Calculations on Br at the Mo Σ3 (111) symmetric tilt GB with [1-10] tilt axis (bcc) (one solute atom per 0.69 nm²) with DFT (r2SCAN) (remark: only its sign was checked against measurements) yield a Rice-Wang change in the work of separation per solute atom (negative if embrittling) (solute at its most stable site on either fracture surface) of -5.05 eV and a change in the work of separation per area (solute at its most stable site on either fracture surface) of -1.18 J/m².
Calculations on the aqueous cleavage of the Si-O bond of Si(OSiH3)2(O⁻)-OSiH3 (a cluster model of SiO2 in an alkali) by water (helped by H3PO4) (3 further explicit waters, etchant at 1 mol/L, associative path) with B3LYP-D4/C-PCM (remark: this method missed its lab check) yield a Gibbs energy rise at 25 °C (between the two points that set ωB97M-V's barrier) of 57.8 kJ/mol.
Calculations on the reaction O-H* + SiH3(NiPr2) → O-SiH3* + HNiPr2 (first ligand exchange) on dried amorphous SiO2, with strained, exposed Si and 1.4 free OH per nm² (1.45 nm² cell) with r2SCAN+rVV10 (remark: this method missed its lab check on barriers; a more strongly bound state lies off this path; may bind too strongly, as part of the slab is held; one patch of a glass that a learned potential made; the gas binds more strongly elsewhere, from where a barrier would be higher) yield an activation barrier (from the adsorbed state) of 0.28 eV.
Calculations on Sc_{Si}–Sc_{Si} in 4H-SiC (on the quasi-cubic site of Si and the quasi-cubic site of Si, net spin 1 μB at charge -1 and 0 μB at charge -2) with DD-r2SCAN (remark: the pair isn't bound at some charges) yield a mass-weighted displacement ΔQ between the charge states (-1/-2) of 0.85 amu^½ Å and a largest displacement of an atom between the charge states (-1/-2) of 0.09 Å.
With DFT-PBEsol, we obtain for Mo(110)/bcc-Ta(110) (coincidence interface, interfacial solute: Cr) (one solute atom per 0.63 nm², matched at 9:8 surface cells, rotated by 19.5°, Ta strained by 1.1% and 1.1%) (remark: the same calculation in r2SCAN missed its lab check; an idealized interface, with no sites tried inside the Ta; an atom of the conductor has entered the other material) a Rice-Wang change in the work of separation per solute atom (negative if embrittling) (solute on the Ta fracture surface) of 0.06 eV.
Calculations on Mg_{Al}–v_{N} in AlN (charge -1, spin 1/2, about Cs symmetry, nucleus: N with 4 Al at 1.87 to 1.91 Å, 4.87 Å from the atom with the most spin, mean of 2 alike) with PBEsol on HSE06 geometries yield an isotropic ¹⁴N hyperfine coupling a of 19.7 MHz, an axial ¹⁴N hyperfine coupling b (A∥ = a + 2b) of 1.75 MHz, a quadrupole coupling eQVzz/h of ¹⁴N of -0.09 MHz and a net spin on the atom (in its Voronoi cell) of 0.045 electrons.
Calculations on an O atom (bonded to 3 Ga; 2.85 Å from the defect) at an O vacancy with one H 3.5 Å away (charge -1; as H on metal; the missing O was bonded to 2 Ga and 1 Zn; the metals nearest to the vacant site are Ga at 1.3 Å, Ga at 1.8 Å, Zn at 2.1 Å, Ga at 3.2 Å and Ga at 3.5 Å) in amorphous Ga-Zn-O with Ga:Zn = 2:1 with DFT (r2SCAN) (remark: not checked against measurements; a learned potential made the glass; metals trap two of the electrons; without the cell's charged background, about 0.2 eV higher per unit of positive charge; with the core hole its sign may differ) yield an initial-state O 1s binding-energy shift (relative to its element's mean in the defect-free film) of 0.17 eV and an initial-state O 1s binding-energy shift (relative to the same atom without the defect) of -0.24 eV.
With DFT-PBEsol, we obtain for the band of the antisymmetric Pt-C stretch of CH3 bonded to Pt (one mode per cell) at the reacting site after the step Pt(MeCp)Me3 → C9H15Pt* + H* (Pt(MeCp)Me3 dissociates at a C-H bond of the ring's methyl) on Ir(111) surface with a (2×2) overlayer of O in fcc hollows at 0.25 ML coverage (1.0 nm² cell) (remark: the product may have lower forms) a mean length of the stretching bonds of 2.048 Å.
With r2SCAN+rVV10, we obtain for an initially bare Y2O3(111) slab in the bixbyite structure with 3.1 O/nm² removed and 2 Br added in place of each (1.94 nm² cell) (remark: a rebuilt layer, which a real surface needn't reach) a shift of the vacuum level from the unmodified surface (against the potential deep in the slab) of 1.61 eV.
With HSE06 ΔSCF on r2SCAN+rVV10 geometries, we obtain for a C atom (in C6H14O3V; bonded to 3 H and C; one of 4 alike) of the adsorbed product of the step N-H* + VO(OiPr)3 → N-VO(OiPr)2* + iPrOH on β-Si3N4 (0001) facet functionalized with NH2 at 6.0/nm² and NH at 6.0/nm² (coverage 0.67 per nm²) (remark: its lab check passed, but had no case like this; the product may have lower forms) a core-level C 1s binding energy (from the vacuum level of the adsorbate-free surface, calibrated to one measured line) of 289.26 eV.
With r2SCAN on r2SCAN+rVV10 geometries, we obtain for a C atom (in C2H3O2; bonded to 2 O and C) of reacted acetic acid (split into C2H3O2 (on La) and H (on O)) on hydroxylated hexagonal La2O3(0001), with 10.0 OH per nm² (coverage 0.83 per nm²) (remark: one of several forms of this termination; the surface is metastable, as it has a lower form; other products may be lower; a little less sure, as it converged slowly) a Bader charge of C (with the core hole, counting its charge) of 0.47 e and an adsorbate's gain of Bader electrons with the core hole (which overstates the charge transfer) of 0.18.
With HSE06 band edges on the r2SCAN+rVV10 line-up, we obtain for a short-circuited Ru(0001)/wurtzite AlN(0001)/Ru(0001) capacitor (8 cation planes thick, hcp Ru strained to fit the film, abrupt single-domain model, with 1 N added for each outermost cation at its top interface, polarized away from the top interface) (remark: this method missed its lab check) an electron barrier (interface that the polarization points away from) of 3.42 eV, an electron barrier (interface that the polarization points toward) of 3.31 eV, a hole barrier (interface that the polarization points away from) of 2.25 eV and a hole barrier (interface that the polarization points toward) of 2.36 eV.